[rev-vdW-DF2] amorphous SiO2 with 4.1 OH per nm², band of the C-H stretch of CH2 bonded to C and N (the higher in wavenumber of 2 such; one mode per cell) at the reacting site after the step O-H* + O-Hf(NEtMe)3* → (O)2Hf(NEtMe)2* + HNEtMe (earlier: Hf(NEtMe)4 binds at O-H and loses NEtMe as HNEtMe), 1.5 nm² cell (remark: one small patch, and a learned potential made the glass; the product may have lower forms): average interatomic distance in the bonds that stretch = 1.103 Å